Computed values

Formula & Symmetry & Theory & Net magnetic moment [μB/atom] \\
\hline
Mg$_2$P$_2$O$_7$ & No. 138 & r2SCAN+rVV10 & 0.00 \\